Q: What does r²SCAN+rVV10 shifted to the HSE06 gap give for Ca(SH)Br [P6₃mc]?
A: The ordinary refractive index at 589 nm is 1.84 and the nc(589 nm) is 1.82.

Task: estimate the r²SCAN shifted to the HSE06 gap result for Sr10O(PO4)6 [P3].
Answer: ordinary refractive index at 589 nm 1.67 and nc(589 nm) 1.68

Task: estimate the r²SCAN shifted to the HSE06 gap result for LaCoS₃ [Pnma].
Answer: n (E ∥ a, λ = 589 nm) 3.52, refractive index along the b axis at 589 nm 3.58 and nc(589 nm) 3.63

Q: What does r²SCAN+U+rVV10 shifted to the HSE06 gap give for MnVBr₄ [P2/m]?
A: The nc(589 nm) is 1.96, the n(589 nm) at 11° from the b axis is 2.03 and the refractive index n at 11° from [100] (λ = 589 nm) is 2.03.